formula, space group, case, theory, remark, surface energy relative to the bulk and H2 molecules [J/m²]
Ge, -, "(111) facet, 19.7 Å film with H-terminated surfaces", DFT (PBEsol), -, 0.292
hexagonal diamond Si, "P63/mmc, No. 194", "(11-20) facet, 9.6 Å film with H-terminated surfaces", MACE-MPA-0 (machine-learned potential), -, 0.026
diamond (C), -, "(110) facet, 7.5 Å film with H-terminated surfaces", DFT (r2SCAN), -, -0.798
Ge2Si3Sn, "P3m1, No. 156", "(11-20) facet, 4.0 Å film with H-terminated surfaces", DFT (PBE), doubtful: it includes the strain energy of another functional's geometry, 0.198
Si3Ge, Imm2, "(010) surface, 12.9 Å film, hydrogen-capped", DFT (PBE), -, 0.191
4H-CSi, -, "(10-10) facet, 5.4 Å film with H-terminated surfaces", DFT (PBE), -, -0.068
ordered Sn0.25Si0.75, "Fmm2, No. 42", "(100) facet, 8.1 Å film with H-terminated surfaces", DFT (PBE), -, 0.176
SnSi2Ge3, Cm, "(010) surface, 6.1 Å film, hydrogen-capped", PET-OMat-S (machine-learned potential), -, 0.185
ordered Si0.5Ge0.5, "P-6m2, No. 187", "(0001) facet, 12.9 Å film with H-terminated surfaces", PET-MAD-S 1.6 (machine-learned potential), -, 0.346
zincblende CSn, "F-43m, No. 216", "(110) facet, 5.4 Å film with H-terminated surfaces", WC, doubtful: it includes the strain energy of another functional's geometry, -0.286
ordered Sn0.5Ge0.5, "F-43m, No. 216", "(110) facet, 4.3 Å film with H-terminated surfaces", PET-OMAD-S (machine-learned potential), -, 0.402
ordered Ge0.4Si0.6, "C2/m, No. 12", "(110) facet, 7.7 Å film with H-terminated surfaces", PET-OMAD-S (machine-learned potential), -, 0.229
CSi5, "I-4m2, No. 119", "(100) facet, 5.4 Å film with H-terminated surfaces", PET-OMAD-S (machine-learned potential), -, -0.203
Ge3SiSn2, "Cm, No. 8", "(010) facet, 4.2 Å film with H-terminated surfaces", DFT (PBEsol), -, 0.340
ordered Si0.5Ge0.25Sn0.25, "P3m1, No. 156", "(11-20) facet, 8.1 Å film with H-terminated surfaces", PET-OMAD-S (machine-learned potential), -, 0.200
GeSi3Sn2, "P3m1, No. 156", "(11-20) facet, 4.1 Å film with H-terminated surfaces", PET-OMAD-S (machine-learned potential), -, 0.154